Formula  Symmetry  Method  Result
Mn2Fe(PO4)3  C2/c  r²SCAN+U  heat of formation -2.22 eV/atom
Zr5MnFe4  P4/mmm  r²SCAN  K0 110 GPa
Zr3Ta  Pmmn  r²SCAN  volume 21.8 Å^3/atom
Zr6In2ON  I4/mmm  r²SCAN  Zr 4d orbital occupancy per atom 2.9; EF-referenced center of mass of the occupied Zr 4d partial DOS -2.14 eV; In 5s orbital occupancy per atom 1.1; EF-referenced center of mass of the occupied In 5s partial DOS -6.57 eV; In 5p orbital occupancy per atom 2.4; EF-referenced center of mass of the occupied In 5p partial DOS -2.61 eV